First-principles data

Calculations on TlAlS2 (I-4m2) with RPA@r2SCAN yield a heat of formation of -1.12 eV/atom.

With vdW-DF-cx, we obtain for monoclinic PtNiS<sub>4</sub> (P2/m, #10) (remark: doubtful: it relaxed to a cell whose proportions differ from the given one's by over 8%) a heat of formation of -0.44 eV/atom.

Calculations on monoclinic RuPt<sub>5</sub>Al<sub>6</sub> (C2/m, #12) with DFT-PBEsol (remark: doubtful: it relaxed to a cell whose proportions differ from the given one's by over 8%) yield a heat of formation of -0.93 eV/atom.

With DFT-HSE06, we obtain for Hf3NbGa2N2 (P3m1) a heat of formation of -1.07 eV/atom.

With OFR2, we obtain for trigonal Ti<sub>3</sub>TaIn<sub>2</sub>C<sub>2</sub> (P3m1, #156) a heat of formation of -0.74 eV/atom.

Calculations on hexagonal KAgSe (P6<sub>3</sub>/mmc, #194) with DFT (LDA) (remark: doubtful: it includes the strain energy of another functional's geometry) yield a heat of formation of -0.65 eV/atom.

Calculations on rhombohedral Mg<sub>6</sub>HgSe<sub>3</sub>Te<sub>4</sub> (R3m, #160) with PET-MAD-S 1.6 (machine-learned potential) yield a heat of formation of -1.08 eV/atom.

Calculations on Zr5AlC2 (P-6m2) with DFT-PBEsol yield a heat of formation of -0.60 eV/atom.

With DFT (LDA), we obtain for LaPdNiP2 (I-4m2) a heat of formation of -1.05 eV/atom.

Calculations on tetragonal Ca<sub>3</sub>Mg<sub>2</sub>Al (P4/mmm, #123) with SCAN (remark: doubtful: it includes the strain energy of another functional's geometry) yield a heat of formation of -0.11 eV/atom.

With DFT-HSE06, we obtain for triclinic TaWNb<sub>8</sub> (P-1, #2) a heat of formation of -0.02 eV/atom.

Calculations on trigonal MgBeZnTe<sub>3</sub> (P3m1, #156) with PET-MAD-S 1.6 (machine-learned potential) yield a heat of formation of -0.67 eV/atom.

With LAK, we obtain for triclinic RbCdIrBrCl<sub>5</sub> (P1, #1) (remark: doubtful: it includes the strain energy of another functional's geometry) a heat of formation of -1.35 eV/atom.

With DFT-PBEsol, we obtain for tetragonal InAl<sub>2</sub>P<sub>2</sub>As (I-4m2, #119) a heat of formation of -0.40 eV/atom.

Calculations on monoclinic NaAuS<sub>2</sub> (C2/m, #12) with DFT-HSE06 (remark: doubtful: it includes the strain energy of another functional's geometry) yield a heat of formation of -0.51 eV/atom.

Calculations on Zr4C5 (I4/m) with DFT-HSE06 yield a heat of formation of -0.01 eV/atom.